Computed values

Hf2CN4 (P-3m1), (11-20) surface, 7.0 Å film | DFT-r2SCAN | surface energy: 1.48 J m⁻²
CaAuGa (Imm2), (100) surface, 6.7 Å film | PET-OMat-S (machine-learned potential) | surface energy: 0.84 J m⁻²
Ru2Co5 (R-3m), (10-11) surface, 11.0 Å film | r2SCAN+rVV10 (remark: doubtful: it includes the strain energy of another functional's geometry) | surface energy: 2.73 J m⁻²
BaCa2Zn2Ga2 (R-3m), (11-20) surface, 11.4 Å film | BEEF-vdW (remark: doubtful: it includes the strain energy of another functional's geometry) | surface energy: 0.71 J m⁻²
Pd8SbP2(100) slab (C2/m, #12), 3.5 Å thin film | DFT-r2SCAN | surface energy: 1.37 J m⁻²
Ba2Au5Ga(100) slab (I4mm, #107), 13.0 Å thin film | DFT-HSE06 (remark: doubtful: it includes the strain energy of another functional's geometry) | surface energy: 0.64 J m⁻²
CaZn (R-3m), (11-20) surface, 10.9 Å film | DFT-HSE06 (remark: doubtful: it includes the strain energy of another functional's geometry) | surface energy: 0.75 J m⁻²
ordered Mg0.4Zn0.6S0.8Te0.2(11-20) slab (R3m, #160), 5.9 Å thin film | N12 (remark: doubtful: it includes the strain energy of another functional's geometry) | surface energy: 0.30 J m⁻²
AgCu3(110) slab (P4/mmm, #123), 7.6 Å thin film | DFT-r2SCAN | surface energy: 1.37 J m⁻²
Y6BiSe5(010) slab (C2/m, #12), 6.1 Å thin film | HISS (remark: doubtful: it includes the strain energy of another functional's geometry) | surface energy: 0.93 J m⁻²
CrSi(001) slab (P4/nmm, #129), 10.3 Å thin film | DFT (LDA) (remark: doubtful: it includes the strain energy of another functional's geometry) | surface energy: 4.34 J m⁻²
alpha-VIr(100) slab, 5.8 Å thin film | DFT-PBEsol | surface energy: 3.43 J m⁻²
ZrPtSi2 (Cmcm), (001) surface, 9.8 Å film | MACE-MPA-0 (machine-learned potential) | surface energy: 1.49 J m⁻²
Bi3GaO6 (P21/c), (001) surface, 4.1 Å film | DFT-PBEsol (remark: doubtful: the cell's symmetry or starting geometry may have kept it from a lower structure) | surface energy: 0.87 J m⁻²
CaFeNiAs2(100) slab (I-4m2, #119), 4.0 Å thin film | DFT-r2SCAN (remark: not the ground state) | surface energy: 0.81 J m⁻²
MoNiSi(100) slab (Pnma, #62), 11.9 Å thin film | DFT-HSE06 (remark: doubtful: it includes the strain energy of another functional's geometry) | surface energy: 3.07 J m⁻²
In3PAs2(10-10) slab (P-3m1, #164), 13.7 Å thin film | DFT-r2SCAN | surface energy: 0.70 J m⁻²
Ag7Cu(110) slab (P4/mmm, #123), 8.1 Å thin film | DFT-r2SCAN | surface energy: 1.07 J m⁻²
Y3Co2Sn3(010) slab (C2/m, #12), 10.8 Å thin film | MACE-MPA-0 (machine-learned potential) | surface energy: 1.37 J m⁻²
InGaWO6 (P-421m), (100) surface, 9.4 Å film | vdW-DF-cx (remark: doubtful: it includes the strain energy of another functional's geometry) | surface energy: 1.15 J m⁻²
TiCoAl(100) slab (I4mm, #107), 4.2 Å thin film | EAM (force field) | surface energy: 1.57 J m⁻²
PdAu2In(100) slab (I-4m2, #119), 6.2 Å thin film | DFT-r2SCAN | surface energy: 1.07 J m⁻²
TlCuHfS3 (Cmcm), (110) surface, 10.6 Å film | r2SCAN+SOC (remark: doubtful: it includes the strain energy of another functional's geometry) | surface energy: 0.55 J m⁻²
Ba2P (Fd-3m), (001) surface, 6.6 Å film | DFT-r2SCAN | surface energy: 0.32 J m⁻²
CaNi2P4(100) slab (Fddd, #70), 6.4 Å thin film | DFT-r2SCAN | surface energy: 0.88 J m⁻²
BaMnN3 (Cmcm), (100) surface, 8.3 Å film | DFT-PBEsol | surface energy: 1.05 J m⁻²
CoPtGe4(11-20) slab (R-3m, #166), 6.1 Å thin film | DFT-HSE06 (remark: doubtful: it includes the strain energy of another functional's geometry) | surface energy: 1.13 J m⁻²
Ni5As(110) slab (C2/m, #12), 4.1 Å thin film | DFT-HSE06 (remark: doubtful: it includes the strain energy of another functional's geometry) | surface energy: 1.68 J m⁻²
CePtIn(10-10) slab (P-62m, #189), 19.5 Å thin film | DFT-PBEsol | surface energy: 1.45 J m⁻²
CsRbPdSe2 (Imm2), (100) surface, 7.6 Å film | PET-OMat-S+D3(BJ) (machine-learned potential) | surface energy: 0.71 J m⁻²
Nb5W4Al(101) slab (P4/mmm, #123), 6.4 Å thin film | DFT-HSE06 (remark: doubtful: it includes the strain energy of another functional's geometry) | surface energy: 3.30 J m⁻²
AgZnGa(110) slab (I4mm, #107), 12.2 Å thin film | r2SCAN+rVV10 | surface energy: 0.71 J m⁻²